baddeleyite-type HfO2, Ni interstitial defect, spin-polarized, total moment 1 μB at charge state +1 and 0 μB at charge state 0; HISS (remark: a lower electronic state was found; one vibration describes it poorly; the host also self-traps holes; such values missed their lab check); emission FWHM at 0 K for hole capture in charge state 0 0.39 eV
(110) surface of silicon with every outermost atom terminated by a single hydrogen atom, etch step (*Si)(*SiH)2Si• + CH3F(g) → (*Si)(*SiH)2SiF + CH3(g) (the dangling bond taking F from CH3F), 1.25 nm² supercell; HSE06-D3(BJ)//r²SCAN+rVV10 with a CCSD(T) cluster correction (remark: not checked against measurements); energy of adsorption before reaction (negative = favourable) -0.14 eV; ΣE(isolated products) − ΣE(isolated reactants) -0.97 eV; ΔE (separated reactants → adsorbed products) -1.10 eV; energy required to desorb the volatile reaction product 0.13 eV